First-principles data

β-Si3N4, point defect Zr_Si, spin magnetic moments of 0 and 1 μB in charge states 0 and -1, respectively by r2SCAN → mass-weighted displacement ΔQ between the charge states (0/-1) 1.80 amu^½ Å, largest displacement of an atom between the charge states (0/-1) 0.14 Å
amorphous In-Ga-Zn oxide (In:Ga:Zn = 1:3:6), O atom (of a hydroxyl; neighbours Ga at 1.89 Å (which has 4 O), Zn at 2.00 Å (4 O); H at 0.969 Å; 0.97 Å from the defect) at interstitial H (charge +1; as a hydroxyl; nearest metals Ga at 2.4 Å, Zn at 2.4 Å, Ga at 2.6 Å, In at 2.9 Å and Ga at 3.1 Å), 1 eV broadening, energy scale calibrated to ZnO's measured peak by r2SCAN with half a core hole (remark: not checked against measurements; a learned potential made the glass) → peak cross-section of the O K-edge absorption (1st of 2 peaks) 1.10 Mb, peak cross-section of the O K-edge absorption (2nd of 2 peaks) 1.47 Mb
clean (001) surface of C54-type TiSi2, reaction Ru(tmm)(CO)3 → Ru(CO)3* + tmm* (Ru(tmm)(CO)3 = tricarbonyl(trimethylenemethane)ruthenium) at a full inhibitor layer of pyridine (bound by pyridine → C5H4N* + H*; 3.8 per nm²), less one molecule per cell,, cell footprint 1.57 nm² by optB88-vdW//r2SCAN+rVV10 (remark: not checked against measurements; from a constrained structure, not a true saddle; the inhibitors move aside, over an unknown barrier; the slab has a lower form; the true top may be higher) → transition-state energy (relative to the separated reactants) 1.03 eV, activation barrier (from the adsorbed state) 1.86 eV, shift of the transition-state energy by the inhibitor (inhibited less uninhibited surface, each at its best site) 3.47 eV
first intermediate in the aqueous cleavage of the Ge-O bond of GeF3-OSiH3 (a cluster model of SiGe's oxide) by HF, 3 further explicit waters, etchant at 1 mol/L, associative path; at this point: adduct by ωB97M-V/SMD//B3LYP-D4 → Ge-O Wiberg bond order (bond to the leaving group) 0.71, intrinsic atomic orbital charge on the central Ge 1.91 e, intrinsic atomic orbital charge on the leaving O -0.96 e
CO adsorbed on bare β-Mo2N(001), coverage 0.69 per nm², intact by rev-vdW-DF2 (remark: the surface is metastable, as it has a lower form) → shortest bond from adsorbate C to surface Mo 2.16 Å
bixbyite In2O3 (space group Ia-3, no. 206), point defect N_i, charge 0, spin 1/2, about C1 symmetry, nucleus: In with 6 O at 2.07 to 2.30 Å, 2.99 Å from the atom with the most spin by HSE06 (remark: the isotropic part lacks core polarization) → principal ¹¹⁵In hyperfine value (smallest in size) -46.9 MHz, principal ¹¹⁵In hyperfine value (middle in size) -48.9 MHz, principal ¹¹⁵In hyperfine value (largest in size) -50.6 MHz
V_O defect in the interface region of a-Al2O3 on a-SiO2, within non-crystalline Al2O3, 0.6 Å from interface no. 1 by HISS (remark: one site in one model; shallow levels aren't counted; a lower structure may be missing) → stable charge with the Fermi level at the VBM of amorphous Al2O3 2 e, stable charge with the Fermi level at the CBM of amorphous Al2O3 0.00 e
the reaction SiCl3CH2CHCH2* → SiCl2CH2CHCH2* + Cl* on Si-terminated CoSi2(111) by harmonic transition-state theory on rev-vdW-DF2 (remark: this method missed its lab check on barriers) → log10 of the forward rate constant in s⁻¹ (200 °C) 2.4, log10 of the forward rate constant in s⁻¹ (300 °C) 4.1, log10 of the forward rate constant in s⁻¹ (400 °C) 5.4, log10 of the backward rate constant in s⁻¹ (300 °C, per site at unit coverages) -4.1, log10 of the reaction probability per collision from the gas (300 °C) -9.7
cubic InP (space group F-43m, no. 216), point defect Ag_In, charge -2, defect conc. 1E20 cm-3, w/o free-carrier scattering by HSE06 (partly with r2SCAN force constants) + T-matrix and Boltzmann transport (remark: the same calculation in r2SCAN missed its lab check on dopants that give free carriers; the defect's scattering is probably a little low; the change in the bonds probably reaches beyond the atoms calculated) → mean phonon-defect scattering rate from the force-constant change alone (0.5 THz) 0.027 ns⁻¹, mean phonon-defect scattering rate from the force-constant change alone (1 THz) 0.76 ns⁻¹, mean phonon-defect scattering rate from the force-constant change alone (1.5 THz) 27 ns⁻¹, mean phonon-defect scattering rate from the force-constant change alone (2 THz) 48 ns⁻¹, mean phonon-defect scattering rate from the force-constant change alone (3 THz) 45 ns⁻¹
titanium copper phosphide TiCu2P (space group I41/amd, no. 141), r2SCAN lattice parameters and atomic positions by LAK + Boltzmann transport with a constant mean free path (remark: the same calculation in r2SCAN missed its lab check; the mean Hall coefficient's sign depends on the scattering that is assumed) → ordinary weak-field Hall coefficient at 295 K (negative if electron-like) (field along a) -0.410 ×10⁻¹⁰ m³/C, ordinary weak-field Hall coefficient at 295 K (negative if electron-like) (field along c) -3.47 ×10⁻¹⁰ m³/C, ordinary weak-field Hall coefficient at 295 K (negative if electron-like) (averaged over directions) -1.43 ×10⁻¹⁰ m³/C
the first transition state in the aqueous cleavage of the In-O bond of [In(OH)3-OSi(OH)3]⁻ (a cluster model of a silicate of In) by HF, 3 further explicit waters, etchant at 1 mol/L, a path on which the metal first binds the new group; at this point: In-F forms by B3LYP-D4/C-PCM → In-O distance (bond to the leaving group) 2.054 Å, magnitude of the imaginary frequency 84 cm-1, In-F distance (forming bond) 2.909 Å, angle between the forming bond and the bond to the leaving group 82 degrees
4H-SiC (space group P63mc), B on C's site next to N on C's site, in its lowest form at each charge by HSE06 (remark: its two charges lie on unlike sites or axes; not checked against measurements) → transition level above the valence band top at a hydrostatic volume change of -1.5% (+1/0) 0.296 eV, transition level above the valence band top at a hydrostatic volume change of +1.5% (+1/0) 0.286 eV, transition level above the valence band top at -2% biaxial strain in the (001) plane (+1/0) 0.317 eV, transition level above the valence band top at +2% biaxial strain in the (001) plane (+1/0) 0.119 eV, transition level above the valence band top at -1% strain under uniaxial stress along [100] in the most favourable orientation (+1/0) 0.303 eV, transition level above the valence band top at +1% strain under uniaxial stress along [100] in the most favourable orientation (+1/0) 0.281 eV
amorphous In-Zn oxide (In:Zn = 1:2), In atom (neighbours O at 2.08, 2.08, 2.15, 2.18 and 2.23 Å; nearest metal Zn at 3.10 Å; 4.15 Å from the defect) at an O vacancy (charge +1; the missing O was bonded to 2 In and 2 Zn; nearest metals In at 1.7 Å, Zn at 2.2 Å, Zn at 2.5 Å, In at 2.6 Å and Zn at 2.9 Å) by LAK on r2SCAN geometries (remark: a learned potential made the glass; it may ionize in a larger cell; this form is never the stable one in HSE06) → net s spin on the atom (in its PAW sphere) 0.001 electrons, net p spin on the atom (in its PAW sphere) 0.001 electrons, net d spin on the atom (in its PAW sphere) 0.001 electrons
amorphous In-Ga-Zn-O (In:Ga:Zn = 10:1:1), O atom (bonded to 3 In and 1 Zn at 1.99 to 2.28 Å) (the lower in coupling of 2 such), melt-quench model no. 2, without defects by r2SCAN (remark: such values missed their lab check; a learned potential made the glass) → quadrupole coupling C_Q of ¹⁷O -1.30 MHz, field-gradient asymmetry η 0.55
amorphous TiO2 surface with an OH density of 4.1 nm⁻², reaction O-H* + Ru(EtCp)2 → O-Ru(EtCp)* + EtCpH (Ru(EtCp)2 = bis(ethylcyclopentadienyl)ruthenium) at a full inhibitor layer of 3-hexyne (bound by hexyne + H* → C6H11*; 2.7 per nm²), less one molecule per cell,, 1.46 nm² supercell, gas pressure 10 Pa by transition-state theory on optB88-vdW//r2SCAN+rVV10 (remark: not checked against measurements; an unconfirmed saddle; one patch of a glass that a learned potential made; the separated products may be too high; with estimated vibrations) → log10 of the net rate per site in s⁻¹, ignoring competing reactions (150 °C) -11.7, log10 of the net rate per site in s⁻¹, ignoring competing reactions (250 °C) -8.8, log10 of the net rate per site in s⁻¹, ignoring competing reactions (350 °C) -7.7
β-Ga2O3 (space group C2/m, no. 12), N_O–C_O, most stable geometry for each charge state by DD-r2SCAN (remark: its two charges lie on unlike sites or axes; not checked against measurements) → transition level above valence band (+1/-1) 3.41 eV, pressure coefficient of the transition level's height above the valence band (+1/-1) 0 meV/GPa, pressure coefficient of the transition level's depth below the conduction band (+1/-1) 45 meV/GPa
Si–O bond scission by HF2⁻(aq) in the As-doped oxide cluster model Si(OH)3-OAs(OH)2, 3 additional explicit H₂O, etchant at 1 mol L⁻¹, associative reaction path by ωB97M-V/C-PCM//B3LYP-D4 (remark: this method missed its lab check) → Gibbs energy barrier at 25 °C (largest rise from the reactants or any minimum reached first) 45.9 kJ/mol, log10 of the Eyring rate per bond in s⁻¹ (25 °C, 1 mol/L of etchant) 4.8
InTaS2 (space group P-6m2), r2SCAN structure by LAK + Boltzmann transport with a constant mean free path (remark: not checked against measurements) → transverse orbital magnetoresistance Δρ/ρ (averaged over three axes, with field times mean free path at 100 T nm) 1.1 %, transverse orbital magnetoresistance Δρ/ρ (averaged over three axes, with field times mean free path at 1000 T nm) 32 %, longitudinal orbital magnetoresistance Δρ/ρ (averaged over three axes, with field times mean free path at 100 T nm) 0.33 %, longitudinal orbital magnetoresistance Δρ/ρ (averaged over three axes, with field times mean free path at 1000 T nm) 6.1 %
clean NiAl(110) surface, reaction aniline → NHPh* + H* (by N-H scission), 0.92 nm² supercell, gas pressure 10 Pa by transition-state theory on r2SCAN+rVV10 (remark: this method missed its lab check on sticking probabilities) → Arrhenius activation energy of the reaction from the adsorbed state (250 °C) 0.88 eV, log10 of the prefactor of the reaction from the adsorbed state in s⁻¹ (250 °C) 13.1, log10 of the rate constant of the reaction from the adsorbed state in s⁻¹ (250 °C) 4.6, log10 of the reverse rate constant in s⁻¹ (250 °C) 4.7, log10 of the reaction probability per collision (250 °C) -3.5
zirconium cobalt silicide ZrCo2Si2 (space group I4/mmm, no. 139), (001) single crystal, transport along [100], fully diffuse surface scattering (p = 0) by r2SCAN + a Boltzmann size-effect model (remark: not checked against measurements; its bulk resistivity comes from a calculation that missed its lab check) → thin-film resistivity at 295 K (5 nm thick) 35.6 μΩ cm, thin-film resistivity at 295 K (10 nm thick) 27.4 μΩ cm, thin-film resistivity at 295 K (20 nm thick) 22.4 μΩ cm
aqueous conversion of [Co(C4H13N3)(H2O)3]²⁺ (octahedral, quartet, ligand bound by 3 amine N) to [Co(C4H13N3)(H2O)3]²⁺ (octahedral, doublet, ligand bound by 3 amine N), ligand, in any protonation state: diethylenetriamine by ωB97M-V/SMD//B3LYP-D4 with no outer waters (remark: not checked against measurements) → standard Gibbs energy change at 25 °C 28.9 kJ/mol
a-InGaZnO4 (cooling rate 3 K/ps), In atom (neighbours O at 2.03, 2.11 and 2.18 Å; H at 1.77 Å; nearest metal In at 3.06 Å; 1.77 Å from the defect) at an O vacancy holding one H (charge 0; as H on metal; the missing O was bonded to 3 In; nearest metals In at 2.1 Å, In at 2.1 Å, In at 2.2 Å, Zn at 2.9 Å and Ga at 3.5 Å) by HSE06 on r2SCAN geometries (remark: a learned potential made the glass; it may ionize in a larger cell; this form is never the stable one in HSE06) → net s spin on the atom (in its PAW sphere) 0.017 electrons, net p spin on the atom (in its PAW sphere) 0.028 electrons, net d spin on the atom (in its PAW sphere) 0.011 electrons
bare (0001) face of ruthenium, MoCl5 adsorbed on a full inhibitor layer of pyridine (bound by pyridine → pyridine*; 2.5 per nm²), less one molecule per cell,, cell footprint 1.57 nm² by r2SCAN+rVV10 (remark: not checked against measurements) → molecular adsorption energy (negative if bound) -5.99 eV
bare NiSi(010), in the setting Pnma, whose b is the shortest axis, surface Si atom (bonded to 4 Ni and Si, and to Cl of the adsorbate; level with the adsorbate-free surface's top heavy atom) beside intact adsorbed AlMe2Cl, coverage 0.89 per nm² by r2SCAN+rVV10 (remark: the thin slab distorts; the surface is metastable, as it has a lower form; at best metastable, as a reacted form is lower) → shortest bond length Si-Ni 2.32 Å, longest bond length Si-Ni 2.41 Å, bond length Si-Si 2.45 Å, bond length Si-Cl (to the adsorbate) 2.23 Å